| crystal | symmetry | case | theory | remark | average electron effective mass [m_0] |
|---|---|---|---|---|---|
| CuSbS2 | Pnma | 3 GPa | GGA-PBEsol | - | 0.35 |
| CaSn2S3 | P-3m1 | - | r²SCAN+SOC | - | 0.23 |
| C56H62Ge2 | P-1 | - | SCAN+rVV10 | - | 2.08 |
| C20H16Br2 | P-1 | biaxial ε_∥ = -0.8%, (001) plane | r²SCAN+rVV10 | - | 1.45 |
| CsKInBi | R3m | - | GGA-PBEsol | - | 0.44 |
| Lu2SeO5 | Aem2 | keeping the Bi2SeO5 lattice | r²SCAN+D3(BJ) | - | 1.00 |
| CdHg3S4 | P-43m | - | TASK | - | 0.10 |
| Zn3InAlSe6 | R3 | biaxial ε_∥ = -1.5%, (0001) plane | r²SCAN | - | 0.18 |
| β-CuCNS | R3m | uniaxial [11-20] strain of +0.8% | GGA-PBEsol | doubtful | 1.39 |
| B8P6SbAs | Amm2 | uniaxial [001] strain of -3.6% | GGA-PBEsol | - | 0.29 |
| PbSb2O6 | P-31m | - | GGA-PBEsol | - | 0.40 |
| Sr2Bi2O7 | C2/m | - | vdW-DF-cx | - | 0.46 |
| Li4CuBr5 | R3m | - | SCAN | - | 0.39 |
| SrB2O3F2 | P31m | - | r²SCAN | - | 0.51 |
| Li4In2Al2Se3S5 | P1 | biaxial ε_∥ = +0.5%, (100) plane | r²SCAN | - | 0.36 |
| TlFeF6 | R-3 | - | r²SCAN | - | 1.34 |
| MnRh2S4 | Fd-3m | - | vdW-DF2 | - | 0.42 |
| InSb3STe5 | Cm | - | r²SCAN+rVV10 | - | 0.20 |
| Sc5GaN6 | C2/m | (001) in-plane biaxial strain of +3%, no out-of-plane cell relaxation | r²SCAN | doubtful | 0.35 |
| SnWO5 | C2 | uniaxial [010] strain of +1% | GGA-PBEsol | - | 1.23 |
| Lu2CCl2 | R-3m | -1% uniaxial strain along [1-100] | r²SCAN | doubtful | 0.49 |
| CSe2 | Pa-3 | 2 GPa | GLLB-SC | - | 1.63 |
| CdPb4SSe4 | I4/m | - | GGA-PBEsol | doubtful | 0.18 |
| C5FeS5 | C2/c | - | rev-vdW-DF2 | - | 2.98 |